DFT (PBEsol) run on CoNiCu (space group Imm2), (010) surface, 3.5 Å film finished: calculated band gap = 0.00 eV
DFT (PBEsol) run on Zr2AlC MAX phase, neutral Zr monovacancy, periodic cell with 32 atoms finished: density of states N(E) averaged over approximately E_F ± 0.4 eV = 0.534 states/eV per atom
r2SCAN meta-GGA run on Mo2CuNiAl8 (space group P4/mmm) finished: formation energy per atom = -0.27 eV/atom
DFT (PBEsol) run on (010)-oriented Ag2O3 surface (space group Fdd2), 6.4 Å slab finished: specific surface energy = 1.13 J/m²
PET-MAD-S 1.6+D3(BJ) (machine-learned potential) run on ordered InP0.75As0.25 (space group I2_12_12_1) finished: formation energy per atom = -0.36 eV/atom
DFT (PBEsol) run on (001)-oriented ε-Bi2O3 surface (space group Pccn), 8.4 Å slab finished: specific surface energy = 0.99 J/m²
HSE06 hybrid DFT run on (110)-oriented zircon-type ThSiO4 surface, 12.6 Å slab finished: calculated band gap = 5.88 eV
DFT (PBEsol) run on NbMo2 (space group P-3m1), neutral Nb monovacancy, periodic cell with 27 atoms finished: density of states N(E) averaged over approximately E_F ± 0.4 eV = 0.675 states/eV per atom